formula; space group; case; functional; remark; result
cubic ordered Ga0.75Al0.25N; No. 215; Ga(i); r2SCAN with HSE06 band edges; -; "number of unpaired electrons per defect of charge +3 0.00; number of unpaired electrons per defect of charge +1 0.00; number of unpaired electrons per defect of charge 0 1; number of unpaired electrons per defect of charge -1 0.00"
hexagonal Li3P; No. 194; P(i); r2SCAN with HSE06 band edges; further charges may be stable; "number of unpaired electrons per defect of charge +3 0.00; number of unpaired electrons per defect of charge +1 0.00; number of unpaired electrons per defect of charge 0 1; number of unpaired electrons per defect of charge -1 0.00"
monoclinic AlVO4; No. 12; v(Al); r2SCAN with HSE06 band edges; further charges may be stable; "number of unpaired electrons per defect of charge +3 0.00; number of unpaired electrons per defect of charge +2 1; number of unpaired electrons per defect of charge +1 2; number of unpaired electrons per defect of charge -3 0.00"
rhombohedral ordered Mg0.8Zn0.2Se; No. 160; Li(Zn); r2SCAN+rVV10 with HSE06 band edges; further charges may be stable; "number of unpaired electrons per defect of charge 0 1; number of unpaired electrons per defect of charge -1 0.00"
Cs2Ni3S4; P63/mmc; Ba on Cs's site; r2SCAN+rVV10 with HSE06 band edges; further charges may be stable; "number of unpaired electrons per defect of charge +1 0.00; number of unpaired electrons per defect of charge 0 1"
monoclinic Rb2SrThS4; No. 10; Th(Sr); r2SCAN+rVV10 with HSE06 band edges; further charges may be stable; "number of unpaired electrons per defect of charge +2 0.00; number of unpaired electrons per defect of charge +1 1"
rhombohedral Li4Ta3NbO12; No. 146; Li(Nb); r2SCAN with HSE06 band edges; further charges may be stable; "number of unpaired electrons per defect of charge +1 1; number of unpaired electrons per defect of charge 0 0.00; number of unpaired electrons per defect of charge -4 0.00"
cristobalite-like GeSe2; No. 122; Ge(i); r2SCAN+rVV10 with HSE06 band edges; -; "number of unpaired electrons per defect of charge +2 0.00; number of unpaired electrons per defect of charge 0 0.00; number of unpaired electrons per defect of charge -1 1; number of unpaired electrons per defect of charge -2 0.00"
In4Sn3O12; P1; In on Sn's site, site 1a at 0.26 0.08 0.54; r2SCAN with HSE06 band edges; -; "number of unpaired electrons per defect of charge +1 0.00; number of unpaired electrons per defect of charge 0 1; number of unpaired electrons per defect of charge -1 0.00"
monoclinic Na3Cd2AsO6; No. 12; Mg(Na), site 4g at 0 0.34 0; r2SCAN with HSE06 band edges; -; "number of unpaired electrons per defect of charge +1 0.00; number of unpaired electrons per defect of charge 0 1; number of unpaired electrons per defect of charge -1 0.00"
wurtzite InAs; No. 186; Ni(In); r2SCAN+rVV10 with HSE06 band edges; -; "number of unpaired electrons per defect of charge 0 3; number of unpaired electrons per defect of charge -1 2"
beta-Ge3N4; P63/m; interstitial N; r2SCAN with HSE06 band edges; further charges may be stable; "number of unpaired electrons per defect of charge +3 0.00; number of unpaired electrons per defect of charge +1 0.00; number of unpaired electrons per defect of charge 0 1; number of unpaired electrons per defect of charge -1 0.00; number of unpaired electrons per defect of charge -3 0.00"